Task: estimate the harmonic transition-state theory on rev-vdW-DF2 result for CH3C(CH)O* + O* → CH3C(C)O* + OH* on Ru(10-15) (remark: this method missed its lab check on barriers).
Answer: log10 of the forward rate constant in s⁻¹ (200 °C, per site at unit coverages) 1.4, log10 of the forward rate constant in s⁻¹ (300 °C, per site at unit coverages) 3.5, log10 of the forward rate constant in s⁻¹ (400 °C, per site at unit coverages) 5.0 and log10 of the backward rate constant in s⁻¹ (300 °C, per site at unit coverages) -0.7

Task: estimate the harmonic transition-state theory on RPBE//rev-vdW-DF2 result for MoO2(CH3)Br* + H* → MoO2Br* + CH4* on Mo(110) (remark: only an estimate, as no saddle converged).
Answer: log10 of the forward rate constant in s⁻¹ (200 °C, per site at unit coverages) -2.9, log10 of the forward rate constant in s⁻¹ (300 °C, per site at unit coverages) 0.1, log10 of the forward rate constant in s⁻¹ (400 °C, per site at unit coverages) 2.2 and log10 of the backward rate constant in s⁻¹ (300 °C, per site at unit coverages) -2.6